DFT results

[r2SCAN on r2SCAN+rVV10 geometries] (-201)-oriented freestanding β-Ga₂O₃ (C2/m) film 6 cation layers thick, indexed on a 12.2 × 3.0 × 5.8 Å cell, 2×1 cell, with 2 H2O taken up on each face per 45 Å² cell (remark: not checked against measurements): energy relative to the bulk β (C2/m) phase and free H2O at 0 K = -2.7 meV per cation